Calculated properties

crystal  symmetry  theory  bulk modulus K [GPa]
PtPd5  Pmmm  EAM (force field)  213